Simulation summary

[r²SCAN] AsI6Rb2Tl (space group Fm-3m): theoretical energy band gap = 0.94 eV
[HSE] ellisite (AsS3Tl3) (space group R3m): theoretical energy band gap = 1.52 eV